Calculated properties

compound & space group & case & theory & remark & result \\
\hline
LaMoO$_4$ & C2/c & - & r²SCAN+U shifted to the HSE06 gap & - & principal refractive index at 589 nm (39° from a) 2.34; n (λ = 589 nm, E at 21° to b) 2.37; index of refraction at 589 nm for light polarized 10° from the c-axis 2.42 \\
SrNiCuSi & R3m & - & r²SCAN & metallic, and in good metals electrons carry most of the heat & electronic heat conductivity λ$_e$ at 300 K by the Wiedemann–Franz–Lorenz law 61 W/mK; bulk/shear modulus ratio 2.13; v$_l$ 4.96 km s⁻¹; transverse speed of sound 2.66 km s⁻¹; average sound velocity 2.97 km s⁻¹; Debye temperature (Θ$_D$) 333 K; κ$_{min}$ 0.81 W/mK \\
Y$_2$RuAl & P4/mmm & - & r²SCAN & - & avg. Bader vol. (Y) 15.8 Å³; avg. Bader vol. (Ru) 27.4 Å³; avg. Bader vol. (Al) 27.7 Å³ \\
Y$_2$FeIrAl$_4$ & Amm2 & 193Ir Mössbauer effect & r²SCAN & - & Ir isomer shift relative to Ir metal 1.13 mm/s \\
Ba2LuUO6 & Fm-3m & - & r²SCAN+U & - & highest O NQR frequency 0.247 MHz \\
FeAuSb$_4$ & P2/m & - & r²SCAN & - & minimum Fe–Sb interatomic distance 2.52 Å; minimum Au–Sb interatomic distance 2.78 Å \\
Tl$_4$PaNp$_3$O$_{12}$ & R$\bar{3}$ & - & r²SCAN+U & - & onset of opposite-spin states below the top of the valence band 0.66 eV; CBM offset between the two spin channels 0.49 eV \\
LaCuAl & C2/m & - & r²SCAN & - & σ$_{abs}$/V for a small spherical nanoparticle in water at λ = 400–700 nm 18 μm²/μm³; σ$_{abs}$/V for a small spherical nanoparticle in water at λ = 700–1350 nm 5.6 μm²/μm³ \\
C11H14Ag2I3NS2 & P-1 & - & r²SCAN+rVV10 & - & minimum C–H interatomic distance 1.08 Å; minimum C–N interatomic distance 1.34 Å; smallest carbon–carbon separation d$_{min}$ 1.39 Å; minimum C–S interatomic distance 1.71 Å; minimum Ag–I interatomic distance 2.81 Å \\
Ac$_2$MnInO$_6$ & C2/m & - & r²SCAN+U & - & effective hole mass along a direction tilted 11° from the normal to the b–c plane 0.54 m_e; hole effective mass m$_h$* at 11° from [001] 1.8 m_e; hole effective mass along the b axis 2.4 m_e \\
C$_{14}$H$_{12}$ClNO$_3$S & P$\bar{1}$ & - & r²SCAN+rVV10 & - & minimum H–N interatomic distance 1.02 Å; minimum C–H interatomic distance 1.08 Å; minimum C–O interatomic distance 1.22 Å; smallest carbon–carbon separation d$_{min}$ 1.38 Å; minimum O–S interatomic distance 1.43 Å; minimum C–Cl interatomic distance 1.73 Å \\
Tl$_3$Ag$_2$PaSe$_6$ & C2/m & - & r²SCAN+rVV10 & - & average imaginary part of the interband relative permittivity (800–2500 nm) 10 \\
Sc$_4$HfCo$_5$ & P4/mmm & - & r²SCAN & - & μ$_{0M}$ 0.13 T; P(E$_F$) 33 % \\
FrV$_2$Cl$_8$ & C2/m & - & r²SCAN+U+rVV10 & - & ρλ product along the least favorable axis 477 ×10⁻¹⁶ Ω m²; spin polarization of the current 100 % \\
Ca$_5$In$_3$ & I4/mcm & - & r²SCAN & - & smallest indium–indium separation d$_{min}$ 2.86 Å; minimum Ca–In interatomic distance 3.26 Å \\
Ca$_5$Bi$_3$O & I4/mcm & - & r²SCAN+rVV10 & - & average volume per atom 28.1 Å³ per atom \\